Computed values

| Compound | Space group | Case | Functional | Mean Hubbard parameter U from r2SCAN linear-response calculations [eV] | Average intersite interaction V with the ligands from r2SCAN linear-response theory [eV] |
|---|---|---|---|---|---|
| CsCoO2 | #122 | element: Co | r²SCAN+U+V | 6.75 | 1.90 |